First-principles data

Q: What does DFT-HSE06 give for zinc- and zirconium-codoped wurtzite GaN, with 12.5% and 12.5% of cation sites occupied, respectively (stress-free, one quasi-random Ga36Zn6Zr6N48 cell) (remark: not checked against measurements)?
A: The cell length a is 3.257 Å and the unit-cell parameter c is 5.203 Å.

Task: estimate the DFT-HSE06 result for polar orthorhombic HfO₂ with Sn substituting for 3.12% of the cations (stress-free, one quasi-random Hf31SnO64 cell) (remark: not checked against measurements).
Answer: cell length a 5.250 Å, b-axis length 5.032 Å and unit-cell parameter c 5.063 Å